Computed values

Within PBEsol ΔSCF on r²SCAN+rVV10 geometries, a C atom (in CH3; bonded to 3 H, and to In of the surface) of reacted (3-dimethylaminopropyl)dimethylindium (split into C6H15InN (on O) and CH3 (on In)) on clean surface of InGaZnO$_{4}$ in the amorphous phase (adsorbed at an areal density of 0.86/nm²) (remark: its lab check passed, but had no case like this; one small patch, and a learned potential made the glass; other products may be lower) is found to have a BE(C 1s) relative to E$_{vac}$ of the surface prior to adsorption (single-line experimental calibration) of 289.54 eV. Within r²SCAN+rVV10, an F atom (bonded to Zr) of intact adsorbed ZrF4 on (0001)-oriented α-Al$_{2}$O$_{3}$ with its surface hydroxylated to 15.3 bridging OH per nm² (adsorbed at an areal density of 0.73/nm²) is found to have a r(F-Zr) of 1.92 Å and a vertical distance above the highest heavy atom of the adsorbate-free surface of 3.8 Å. the gas-phase dissociation SnF(NH2) → Sn(NH2) + F was studied in ωB97M-V//ωB97X-D3(BJ) (remark: not checked against measurements), where its bond dissociation energy at 0 K equals 5.24 eV. gaseous NiCl2(cod)⁺ (doublet, rearranged, cation of: dichloro(1,5-cyclooctadiene)nickel) was studied in ωB97X-D3(BJ), where its stockholder (Hirshfeld) charge on Ni equals 0.29 e, its algebraically smallest Hirshfeld charge of an individual chlorine atom equals -0.18 e, its maximum Cl partial atomic charge (Hirshfeld) equals 0.13 e, its net Hirshfeld spin population at the Ni site equals 1.20, its least positive Hirshfeld spin population of any chlorine atom equals 0.01 and its highest Hirshfeld spin population among the chlorine atoms equals 0.12. gaseous PtI4 (name: platinum tetraiodide) was studied in ωB97M-V without VV10//ωB97X-D3(BJ) (remark: not checked against measurements), where its mean electronic polarisability at zero frequency equals 34.6 Å³. removal of a neutral SiH$_{3}$ fragment from Si(SiH$_{3}$)F$_{2}$⁺ in vacuum to leave SiF$_{2}$⁺ was studied in ωB97M-V//ωB97X-D3(BJ) (remark: not checked against measurements), where its dissociation energy at 0 K equals 4.51 eV. Al$_{0.67}$Sc$_{0.33}$N in the flat-layer P6_3/mmc-type hexagonal structure (planarity imposed), 2.08% of cation sites occupied by Lu (fully relaxed Al$_{31}$Sc$_{16}$LuN$_{48}$ supercell, one special quasi-random structure) was studied in r²SCAN+rVV10, where its cell volume divided by the number of cation sites equals 22.03 Å³ and its c/a equals 1.246. Within rev-vdW-DF2, MeNH2 adsorbed on TiN(111), with a full layer of NH in the places of the next N (coverage 1.08 per nm², intact) (remark: not checked against measurements; an idealized termination) is found to have an adsorption energy (negative if bound) of -0.27 eV.